Computed values

- AlBaPt in P-6m2, #187: r2SCAN meta-GGA density of states within about 0.4 eV of the Fermi energy 0.753 states/eV per atom
- AsCCsLu2 in P4mm, #99: DFT (PBEsol) volume 31.7 A^3/atom
- ordered Ta0.5Nb0.5PbS2 in P-3m1, #164, 2 + 2 superlattice: DFT (PBEsol) volume 21.2 A^3/atom
- Te2W, 2D sheet, two layers, turned 180°, Te over W: DFT (PBE) electron affinity 3.58 eV
- ordered CuTa0.5Nb0.5O3 in R-3, #148, 1 + 1 superlattice: MACE-MPA-0 (machine-learned potential) Debye temperature from elastic constants 445.6 K
- ordered ZrSSe0.5Te0.5 in P3m1, #156: optB88-vdW (remark: doubtful: it includes the strain energy of another functional's geometry) formation energy -1.47 eV/atom
- ordered Al0.5Ga0.5P0.5As0.5 in P-4m2, #115, 2 + 2 superlattice: DFT (PBEsol) reciprocal of the direction-averaged inverse hole effective mass 0.216 m₀
- PdPtSe2Te2 in P2/m, #10, 1 + 1 superlattice: DFT (PBEsol) density 8.989 g/cm3, mean nearest-neighbour distance 2.571 Å, a-axis lattice constant 5.007 Å, lattice constant b 3.911 Å, c 6.747 Å, angle β between the conventional lattice vectors a and c 91.95 °
- ordered Al0.5Ga0.5N in P3m1, #156, 1 + 1 superlattice: LDA (VWN) calculated electronic band gap 2.71 eV
- MoS2SeTeV in P3m1, #156, 1 + 1 superlattice: DFT-LDA (remark: doubtful: it includes the strain energy of another functional's geometry) formation energy -0.76 eV/atom
- ordered Na0.5Li0.5SbSe2 in P21/m, #11, 2 + 2 superlattice: r2SCAN meta-GGA (remark: doubtful: differences from other cells or methods may come from unequal k-meshes, smearings or other settings) reciprocal of the direction-averaged inverse hole effective mass 0.420 m₀
- Pt in Fm-3m: DFT (PBEsol) density 21.57 g/cm3, mean nearest-neighbour distance 2.769 Å, a-axis lattice constant 3.917 Å, Pt–neighbour distance averaged over the 12 closest atoms 2.769 Å; vs experimental value: density = 21.4 g/cm³ (fcc, 293 K), a = 3.931 Å (fcc, 293 K)
- MoSeTe, 2D sheet: r2SCAN meta-GGA (remark: doubtful) ionization energy 5.72 eV
- PtS2, 2D sheet: MS2 electron affinity 4.49 eV
- A-type Y2O3 in P-3m1: DFT (PBE) reciprocal of the direction-averaged inverse hole effective mass 0.893 m₀
- NiPtSe2, 2D sheet, two layers, turned 180°, Se over Se: DFT-LDA (remark: doubtful) vacuum work function 5.35 eV